Computed values

Task: estimate the DD-r2SCAN result for a titanium-site vacancy in rutile (titania) (net spin 2 μB at charge 0 and 1 μB at charge -1) (remark: one charge is never the lowest (negative U); depends on the cell's size; such values missed their lab check).
Answer: reorganization energy in charge state -1, from the optimized geometry of charge state 0 1.64 eV

Q: What does DFT (r2SCAN) give for a germanium–sulfur defect pair (Ge_Si–S_C) in 4H-silicon carbide (on the hexagonal site of C and the hexagonal site of Si, net spin 0 μB at charge +2 and 1 μB at charge +1) (remark: the pair isn't bound at some charges; such values missed their lab check)?
A: The reorganization energy in charge state +2, from the optimized geometry of charge state +1 is 0.61 eV, the Huang–Rhys factor on the q = +2 potential energy surface, starting from the q = +1 structure is 11, the energy of the effective phonon mode at charge +2, 1D configuration coordinate for the +2/+1 transition is 52 meV, the energy of the effective phonon mode at charge +1, 1D configuration coordinate for the +2/+1 transition is 40 meV and the full width at half maximum of the emission band at 0 K for hole capture at charge +1 is 0.49 eV.

Task: estimate the HISS result for a gallium–zirconium defect pair (Ga_Si–Zr_Si) in alpha-quartz silicon dioxide (net spin 1 μB at charge 0 and 0 μB at charge -1) (remark: the pair isn't bound at some charges; such values missed their lab check).
Answer: reorganization energy in charge state 0, from the optimized geometry of charge state -1 1.56 eV, Huang–Rhys factor on the q = 0 potential energy surface, starting from the q = -1 structure 55, energy of the effective phonon mode at charge 0, 1D configuration coordinate for the 0/-1 transition 24 meV, reorganization energy in charge state -1, from the optimized geometry of charge state 0 1.76 eV, Huang–Rhys factor on the q = -1 potential energy surface, starting from the q = 0 structure 55 and energy of the effective phonon mode at charge -1, 1D configuration coordinate for the 0/-1 transition 27 meV

Task: estimate the HISS result for indium substituting for hafnium in hafnium dioxide (space group Pca2_1) (net spin 1 μB at charge 0 and 0 μB at charge -1) (remark: the same atoms are lower as another defect; such values missed their lab check).
Answer: reorganization energy in charge state 0, from the optimized geometry of charge state -1 1.29 eV, Huang–Rhys factor on the q = 0 potential energy surface, starting from the q = -1 structure 41, energy of the effective phonon mode at charge 0, 1D configuration coordinate for the 0/-1 transition 26 meV, reorganization energy in charge state -1, from the optimized geometry of charge state 0 1.41 eV, Huang–Rhys factor on the q = -1 potential energy surface, starting from the q = 0 structure 43 and energy of the effective phonon mode at charge -1, 1D configuration coordinate for the 0/-1 transition 28 meV

Task: estimate the hybrid DFT (HSE06) result for Bi on Si's site next to Bi on Si's site in diamond cubic Si (space group Fd-3m) (net spin 0 μB at charge +2 and 1 μB at charge +1) (remark: one charge is never the lowest (negative U); the pair isn't bound at some charges; depends on the cell's size; such values missed their lab check).
Answer: reorganization energy in charge state +2, from the optimized geometry of charge state +1 0.01 eV, Huang–Rhys factor on the q = +2 potential energy surface, starting from the q = +1 structure 0.55, energy of the effective phonon mode at charge +2, 1D configuration coordinate for the +2/+1 transition 25 meV, reorganization energy in charge state +1, from the optimized geometry of charge state +2 0.01 eV, Huang–Rhys factor on the q = +1 potential energy surface, starting from the q = +2 structure 0.53 and energy of the effective phonon mode at charge +1, 1D configuration coordinate for the +2/+1 transition 24 meV

Q: What does r2SCAN with HSE06 band edges give for iron substituting for germanium in zinc-blende Ge0.5Si0.5 (remark: unreliable, as a larger cell changes the relaxation energy greatly; this method missed its lab check on levels)?
A: The Franck-Condon shift dFC for capture of a hole by a center of charge -1 is 0.21 eV.

Q: What does DFT (r2SCAN) give for interstitial N in monoclinic ZrO2 (space group P21/c) (net spin 1 μB at charge +2 and 0 μB at charge +1) (remark: from an extrapolated curve; such values missed their lab check)?
A: The reorganization energy in charge state +2, from the optimized geometry of charge state +1 is 1.61 eV and the Huang–Rhys factor on the q = +2 potential energy surface, starting from the q = +1 structure is 43.

Q: What does hybrid DFT (HSE06) give for a vacancy–hydrogen defect pair (V_N–H_i) in β-silicon nitride (on the N site with 3 Si neighbours at a mean 1.74 Å, net spin 1 μB at charge -1 and 0 μB at charge -2, in a metastable form at charge -1) (remark: one charge is never the lowest (negative U); such values missed their lab check)?
A: The reorganization energy in charge state -1, from the optimized geometry of charge state -2 is 0.97 eV, the Huang–Rhys factor on the q = -1 potential energy surface, starting from the q = -2 structure is 18, the energy of the effective phonon mode at charge -1, 1D configuration coordinate for the -1/-2 transition is 46 meV, the reorganization energy in charge state -2, from the optimized geometry of charge state -1 is 1.04 eV, the Huang–Rhys factor on the q = -2 potential energy surface, starting from the q = -1 structure is 17 and the energy of the effective phonon mode at charge -2, 1D configuration coordinate for the -1/-2 transition is 53 meV.

Q: What does DFT (r2SCAN) give for manganese substituting for gallium in gallium(III) phosphide (net spin 4 μB at charge 0 and 5 μB at charge -1) (remark: such values missed their lab check)?
A: The reorganization energy in charge state 0, from the optimized geometry of charge state -1 is 0.08 eV, the Huang–Rhys factor on the q = 0 potential energy surface, starting from the q = -1 structure is 3.8, the energy of the effective phonon mode at charge 0, 1D configuration coordinate for the 0/-1 transition is 17 meV, the reorganization energy in charge state -1, from the optimized geometry of charge state 0 is 0.10 eV, the Huang–Rhys factor on the q = -1 potential energy surface, starting from the q = 0 structure is 4.2 and the energy of the effective phonon mode at charge -1, 1D configuration coordinate for the 0/-1 transition is 19 meV.

Task: estimate the HISS result for a vacancy–fluorine defect pair (V_In–F_i) in bixbyite indium sesquioxide (on the In site with 6 O neighbours at a mean 2.19 Å, net spin 2 μB at charge 0 and 1 μB at charge -1) (remark: the same atoms are lower as another defect; one charge is never the lowest (negative U); such values missed their lab check).
Answer: reorganization energy in charge state 0, from the optimized geometry of charge state -1 1.65 eV, Huang–Rhys factor on the q = 0 potential energy surface, starting from the q = -1 structure 53, energy of the effective phonon mode at charge 0, 1D configuration coordinate for the 0/-1 transition 29 meV and energy of the effective phonon mode at charge -1, 1D configuration coordinate for the 0/-1 transition 34 meV

Task: estimate the DFT (r2SCAN) result for cadmium substituting for titanium in tetragonal strontium titanium oxide (net spin 1 μB at charge +1 and 0 μB at charge 0, in a metastable form at charge 0) (remark: one charge would lose its carrier to a band; depends on the cell's size; may include a distortion of the host itself; from an extrapolated curve; such values missed their lab check).
Answer: reorganization energy in charge state +1, from the optimized geometry of charge state 0 0.64 eV and Huang–Rhys factor on the q = +1 potential energy surface, starting from the q = 0 structure 19

Q: What does hybrid DFT (HSE06) give for fluorine substituting for oxygen in theta-aluminium oxide (on the O site with 3 Al neighbours at a mean 1.79 Å, net spin 0 μB at charge +1 and 1 μB at charge 0, in a metastable form at charge +1) (remark: one charge is never the lowest (negative U); from an extrapolated curve; such values missed their lab check)?
A: The reorganization energy in charge state 0, from the optimized geometry of charge state +1 is 2.35 eV and the Huang–Rhys factor on the q = 0 potential energy surface, starting from the q = +1 structure is 40.

Task: estimate the hybrid DFT (HSE06) result for F on O's site in cubic Y2O3 (space group Ia-3) (net spin 1 μB at charge 0 and 0 μB at charge -1, in a metastable form at charge 0) (remark: it has rearranged away from the named sites; such values missed their lab check).
Answer: reorganization energy in charge state 0, from the optimized geometry of charge state -1 0.84 eV, Huang–Rhys factor on the q = 0 potential energy surface, starting from the q = -1 structure 20, energy of the effective phonon mode at charge 0, 1D configuration coordinate for the 0/-1 transition 34 meV, reorganization energy in charge state -1, from the optimized geometry of charge state 0 0.80 eV, Huang–Rhys factor on the q = -1 potential energy surface, starting from the q = 0 structure 19 and energy of the effective phonon mode at charge -1, 1D configuration coordinate for the 0/-1 transition 34 meV